Formula, System, Theory, Remark, Quadrupole coupling C_Q of ²H [MHz], Field-gradient asymmetry η
"InGaZnO4 (amorphous, low density, 5.53 g/cm³)", "H atom (of a hydroxyl; nearest O at 0.976 and 2.13 Å; its O has Ga at 1.95 Å (which has 4 O), Ga at 2.17 Å (5 O), Zn at 2.20 Å (5 O)) at interstitial H (charge +1; as a hydroxyl; nearest metals Ga at 2.4 Å, Ga at 2.6 Å, Zn at 2.6 Å, Zn at 2.9 Å and Ga at 3.0 Å)", r²SCAN, "such values missed their lab check, which had only other elements; a learned potential made the glass", 0.268, 0.04